* amorphous Ge50Si20Se30: r2SCAN with HSE06's shift (remark: a learned potential made the glass; this method failed a lab check: Tauc gap, between like materials) calculated Tauc gap 0.881 eV
* amorphous Ge25Sb20Se55: r2SCAN+rVV10 (remark: a learned potential made the glass) density 4.856 g/cm³, Young's modulus 21.5 GPa, mean coordination 2.75, mean bond length 2.523 Å, formation energy -0.155 eV/atom
* amorphous Zr65B20N15: DFT (r2SCAN) (remark: a learned potential made the glass) density 6.251 g/cm³, mean coordination 10.9, mean bond length 2.874 Å, formation energy -0.651 eV/atom
* amorphous Ge48S38Te14: r2SCAN with HSE06's shift (remark: a learned potential made the glass) refractive index at 1550 nm 3.639